Ti₂Cu₃ (space group I4/mmm), +2.25% shear strain between [001] and [100] by HSE06 => computed band gap 0.0 eV